GGA-PBEsol run on TiSi2O6 (C222) finished: hole mass (harmonic mean over directions) = 2.113 m_e